DFT results

Formula & Case & Method & Remark & Ga 2p ΔBE due to the defect (initial state, single atom, r = 2.7 Å from the defect centre) [eV] & In 3d ΔBE due to the defect (initial state, single atom, r = 2.8 Å from the defect centre) [eV] & O 1s ΔBE due to the defect (initial state, single atom, r = 3.0 Å from the defect centre) [eV] & O 1s ΔBE due to the defect (initial state, single atom, r = 3.2 Å from the defect centre) [eV] & O 1s ΔBE due to the defect (initial state, single atom, r = 3.3 Å from the defect centre) [eV] & Zn 2p ΔBE due to the defect (initial state, single atom, r = 3.3 Å from the defect centre) [eV] \\
\hline
amorphous SiO2 on amorphous InGaZnO4 & W on Ga's site with added H (charge +3; spin moment 1 μB; 6.8 Å into the amorphous InGaZnO4 from the interface; nearest its centre are O at 1.1 Å, H at 1.5 Å and W at 1.5 Å) in a stack & PBEsol on HSE06 geometries & atoms' shifts narrowly missed their lab check; one small model of the interface; includes a wider rearrangement of the stack; an unsure alignment & 0.79 & 0.91 & 0.49 & 1.16 & 1.47 & 0.37 \\